According to r2SCAN, a neutral V$_\text{Zn}$ center (site 1 of 2) in Pd$_{12}$Zn$_{3}$Bi (space group P4/mmm, tetragonal) (simulation box of 32 atoms) has a mean outward shift of the defect site's first shell of neighbours of -0.022 Å and a largest shift of a host atom of 0.052 Å.